Computed values

| Formula | Symmetry | System | Method | Result |
|---|---|---|---|---|
| monoclinic Ni$_{3}$Sn$_{2}$Sb$_{2}$ | Cm | biaxially strained by +3% in the (001) plane | DFT-PBEsol | lattice constant a 12.48 Å; lattice constant b 4.152 Å; lattice constant c 5.127 Å; density 8.486 g/cm³; mean distance to the nearest neighbour 2.592 Å; shortest distance from Ni to its first shell of neighbours 2.552 Å |
| orthorhombic AuAg$_{7}$ | Pmm2 | - | EAM (force field) | volume 17.1 Å³/atom |